First-principles data

## non-crystalline In-Ga oxide of metal composition In:Ga = 1:1, O atom (bonded to 2 In and 1 Ga; 3.21 Å from the defect) at interstitial H (charge -1; as H on metal; nearest metals In at 1.8 Å, In at 2.1 Å, In at 3.1 Å, Ga at 3.3 Å and Ga at 3.3 Å)
LAK on r2SCAN geometries results
remark: such values missed their lab check; a learned potential made the glass; usually not the lowest form at this charge; includes a lasting rearrangement of the glass
NQCC C_Q for ¹⁷O: 2.61 MHz

## transition state of the gas-phase ligand exchange B(CH3)3 + SiH3N(CH3)2 → B(CH3)2(N(CH3)2) + SiH3CH3, on the singlet potential energy surface
ωB97X-D3(BJ) results
imaginary frequency magnitude: 388 cm⁻¹
B–Si bond length (additional bond between the reactants): 2.49 Å
B-Si Mayer bond order (extra bond between the reactants): 0.17
Hirshfeld charge of the first reactant fragment: -0.08 e

## dissociation of adsorbed CH$_{3}$OH into adsorbed CH$_{3}$O and H on N(CH$_{3}$)$_{2}$-precovered Mo(110) (4.5 N(CH$_{3}$)$_{2}$ per nm²), surface cell area 1.12 nm²
r2SCAN+rVV10//rev-vdW-DF2 results
remark: the same calculation in rev-vdW-DF2 missed its lab check on clean surfaces' barriers; the layer rearranges into a higher form than its reference, and a lower one may exist
reaction barrier measured from the adsorbed reactant: 0.21 eV
reverse activation barrier from the separately adsorbed products: 2.07 eV

## F⁻-induced Ge-Ge bond breaking in Ge(GeH$_{3}$)(OH)$_{2}$-GeH$_{3}$ (a germanium cluster model) in water, etchant at 1 mol/L, no additional explicit waters, associative path
ωB97M-V/C-PCM//B3LYP-D4 results
remark: this method missed its lab check; the change with temperature is unreliable; with so few waters the barrier may be far off; ωB97M-V's barriers for Ge and SiGe are far above those from measured etch rates
log₁₀(k$_{TST}$/s⁻¹) per bond (80 °C, [etchant] = 1 M): 2.0